amorphous GaZnO_x (Ga/Zn = 1/1), O atom (bonded to 2 Ga and 1 Zn; 3.83 Å from the defect) at interstitial H (charge -1; as H on metal; nearest metals Zn at 1.6 Å, Zn at 1.8 Å, Ga at 3.1 Å, Ga at 3.1 Å and Zn at 3.3 Å) by LAK on r²SCAN geometries (remark: such values missed their lab check; a learned potential made the glass; usually not the lowest form at this charge) -> oxygen-17 quadrupolar coupling C_Q 5.15 MHz
gas-phase reaction of In(CH3)3 with CH3C(O)OH to form In(CH3C(O)O)(CH3)2 by proton transfer and CH4 elimination by ωB97M-V//ωB97X-D3(BJ) (remark: this method missed its lab check on activation energies) -> activation enthalpy at 298 K relative to the separated reactants on the singlet surface -29.3 kJ/mol